First-principles data

Crystal & Space group & System & Method & Remark & Isotropic ¹³C hyperfine coupling a [MHz] & Axial ¹³C hyperfine coupling b (A∥ = a + 2b) [MHz] & Net spin on the atom (in its Voronoi cell) [electrons] \\
\hline
4H-SiC & P63mc & vacancy of Si next to interstitial H, 4H polytype, charge 0, spin 3/2, on the hexagonal site of Si, about C3v symmetry, nucleus: C with 4 Si at 1.88 to 1.89 Å, 2.91 Å from the atom with the most spin, mean of 3 alike & DD-PBE0 on HSE06 geometries & a state with opposed spins is lower; not HSE06's ground state & 5.33 & 1.66 & 0.044 \\